crystal & space group & method & structural energy difference relative to the C2/c form [meV atom⁻¹] \\
\hline
Ta2O5 & Pbam, No. 55 & SevenNet-0 (machine-learned potential) & 52.94 \\